First-principles data

At the r²SCAN level, KInTe2 (space group I4/mcm) shows a mass per unit volume of 4.07 g/cm^3, an energy relative to competing phases of 351 meV/atom and an atomisation energy per atom of 2.49 eV/atom.

According to r²SCAN, Li4B3N3Se2 (space group R32, #155) has a mass per unit volume of 2.40 g/cm^3 and an atomisation energy per atom of 5.04 eV/atom.

At the r²SCAN level, iron(II,III) oxide (space group Imma, #74) shows a mass per unit volume of 5.26 g/cm^3, an energy relative to competing phases of -33 meV/atom, an atomisation energy per atom of 5.26 eV/atom and a Fermi-level density of states of 0.34 per eV per atom. Measurements on Fe3O4 (Fd-3m) find a cohesive energy of 4.97 eV per atom. Measurements on Fe3O4 (inverse spinel, Fd-3m) find a density of 5.2 g/cm³.

According to r²SCAN, Au3AgY2Lu2 (space group P-4m2, #115) has a mass per unit volume of 11.37 g/cm^3, an energy relative to competing phases of 21 meV/atom, an atomisation energy per atom of 4.52 eV/atom and a Fermi-level density of states of 0.51 per eV per atom.